Computed values

Calculations on the W-vacancy pair (W_Hf–V_Hf) in monoclinic HfO2 with r2SCAN (remark: the host may rearrange around W_Hf–v_Hf(0); W_Hf–v_Hf can rearrange into a lower defect) yield a metastable E(0/-) - E_VBM of 0.47 eV.